PBEsol on r2SCAN geometries predicts that La diffusion by exchange with a vacancy in Ni2Al3 [P-3m1] (on the Ni sublattice, in a pair with one Ni vacancy) (remark: not checked against measurements; the host rearranges differently round the pair and the lone vacancy; in the lowest pair an atom of Al has filled the Ni vacancy and left its own site empty) has a solute-vacancy binding energy (positive if they attract) of 1.06 eV.

ωB97M-V//ωB97X-D3(BJ) gives the gas-phase oxidative addition Ru(CH3)Cp(CO) + CH4 → RuH(CH3)2Cp(CO) (remark: this method missed its lab check on transition metals' reaction enthalpies; a species has a lower, rearranged form; the path may end in a higher isomer of the product) a reaction enthalpy at 298 K of 4.9 kJ/mol, a Gibbs energy of reaction at 100 °C and 1 bar of 63.9 kJ/mol, a Gibbs energy of reaction at 200 °C and 1 bar of 79.5 kJ/mol, a Gibbs energy of reaction at 300 °C and 1 bar of 94.8 kJ/mol and a Gibbs energy of reaction at 400 °C and 1 bar of 109.9 kJ/mol.

r2SCAN+rVV10 gives the ligand transfer F* + Zn(CH3)2 → CH3* + ZnF(CH3), which hands CH3 to a top Sc atom (originally bonded to 5 F) on ScF3(100) at its fivefold site (1.62 nm² cell) (remark: not checked against measurements) an adsorption energy before reaction (negative if bound) of -1.31 eV and a reaction energy (from the separated reactants to the separated products, in the surface's lowest form found) of 1.70 eV.

r2SCAN on r2SCAN+rVV10 geometries predicts that a Cl atom (in Cl3Zr; bonded to Zr, and to Hf of the surface) of the adsorbed product of the step O-H* + ZrCl4 → O-ZrCl3* + HCl on OH-terminated amorphous HfO2 (6.7 OH nm⁻²) (θ = 0.84 nm⁻²) (remark: one small patch, and a learned potential made the glass; the product may have lower forms) has a Bader charge of Cl (ground state) of -0.69 e, a Bader charge of Cl (with the core hole, counting its charge) of 0.04 e and an adsorbate's gain of Bader electrons with the core hole (which overstates the charge transfer) of 0.17.

PBEsol (partly with r2SCAN force constants) + T-matrix and Boltzmann transport predicts that Al_i in beta-gallium sesquioxide [C2/m] (q = +3, defect density 1×10²⁰ cm⁻³, without phonon-carrier scattering) (remark: the same calculation in r2SCAN missed its lab check on dopants that give free carriers; the defect's scattering is probably a little low) has a mean phonon-defect scattering rate from the force-constant change alone (1.5 THz) of 15 ns⁻¹, a mean phonon-defect scattering rate from the force-constant change alone (2 THz) of 110 ns⁻¹, a mean phonon-defect scattering rate from the force-constant change alone (3 THz) of 190 ns⁻¹, a mean phonon-defect scattering rate from the force-constant change alone (4 THz) of 160 ns⁻¹ and a mean phonon-defect scattering rate from the force-constant change alone (6 THz) of 210 ns⁻¹.

transition-state theory with Eckart tunneling on PBE0-D3(BJ)//ωB97X-D3(BJ) gives the gas-phase ligand-exchange reaction SnCl4 + BBr3 → SnBrCl3 + BBr2Cl (remark: not checked against measurements; part of the path wasn't followed, so the barrier may be higher) a log10 of the rate constant in cm³ molecule⁻¹ s⁻¹ (100 °C, high-pressure limit) of -20.6, a log10 of the rate constant in cm³ molecule⁻¹ s⁻¹ (200 °C, high-pressure limit) of -19.4, a log10 of the rate constant in cm³ molecule⁻¹ s⁻¹ (300 °C, high-pressure limit) of -18.6 and a log10 of the rate constant in cm³ molecule⁻¹ s⁻¹ (400 °C, high-pressure limit) of -18.0.

transition-state theory with Eckart tunneling on ωB97M-V//ωB97X-D3(BJ) gives the gas-phase ligand-exchange reaction SnCl2 + SiH(CH3)3 → SnHCl + SiCl(CH3)3 (remark: not checked against measurements) a log10 of the rate constant in cm³ molecule⁻¹ s⁻¹ (100 °C, high-pressure limit) of -23.8, a log10 of the rate constant in cm³ molecule⁻¹ s⁻¹ (200 °C, high-pressure limit) of -21.9, a log10 of the rate constant in cm³ molecule⁻¹ s⁻¹ (300 °C, high-pressure limit) of -20.7 and a log10 of the rate constant in cm³ molecule⁻¹ s⁻¹ (400 °C, high-pressure limit) of -19.8.

DFT-r2SCAN predicts that Si on Ga's site with added H near the interface of pseudomorphic Al0.25Ga0.75N on GaN(0001) (depth 3.6 Å in the GaN, Ga-polar (0001) face against Al0.25Ga0.75N, interface 1) (remark: one site in one model; the passivant doesn't stay bonded at the defect; not checked against measurements) has a binding energy (positive if bound) relative to a free H atom (charge +1 before and after) of -0.65 eV, a binding energy (positive if bound) relative to a free H atom (Fermi level at the VBM of GaN) of 2.12 eV and a binding energy (positive if bound) relative to a free H atom (Fermi level at mid-gap of GaN) of 0.94 eV.

DFT-r2SCAN gives InAlP2 (P-4m2) with O replacing 6.25% of the P atoms, i.e. 1.4×10²¹ O atoms per cm³ (ordered alloy, periodic dopants in charge state q = 0, undoped lattice parameters from r2SCAN, w/o SOC) (remark: not checked against measurements) a magnetic moment per dopant of 1 μB, a magnetic moment on O of 0.08 μB and a magnetic moment on O's neighbors of 0.24 μB.

DFT-HSE06 gives near-interfacial V_N (O added) in Si2N2O/Si(001) (0.2 Å deep in Si, measured from interface 1) (remark: one site in one model) a net spin moment (charge state -1) of 0.00 μB, a length of the O atom's shortest bond, to Si (charge state -1) of 1.615 Å and an intrinsic atomic orbital (IAO) charge of the O atom (charge state -1) of -0.89 e.

DFT-r2SCAN predicts that an extra Ru atom in amorphous GeO2 (charge +2, mean over cells' lowest sites) (remark: a learned potential made the glass) has a Bader charge of Ru of 1.28 e and a net spin moment of 2 μB.

DFT-PBEsol predicts that the band of the antisymmetric Ge-H stretch of GeH3 bonded to Ge (2 modes per cell) at the reacting site after the step Ge2H6(g) → Ge2H5* + H* (at the two atoms of one dimer (bare Si and bare Si)) on H/Si(001)-(2×1) (fully covered apart from the reacting sites) (2.4 nm² per periodic cell) (remark: not checked against measurements; the product may have lower forms) has an infrared intensity (per cell, field normal to the surface) of 77 km/mol.